DFT results

We ran r2SCAN+rVV10 on a surface Si atom (bonded to 3 Co and 2 Si, and to Cl of the adsorbate; level with the adsorbate-free surface's top heavy atom; one of 2 alike) beside reacted SiCl4 (split into Cl2Si (on Co) and 2 × Cl (on Co and Si)) on bare CoSi2(111), ending in a Si-Co-Si trilayer (coverage 0.91 per nm²) (remark: other products may be lower) and found that its min. Si-Co bond distance is 2.18 angstrom, its maximum bond distance r_max(Si–Co) is 2.29 angstrom, its shortest Si–Si bond is 2.57 angstrom, its maximum Si–Si bond length is 2.61 angstrom and its silicon–chlorine bond distance to the adsorbate is 2.24 angstrom.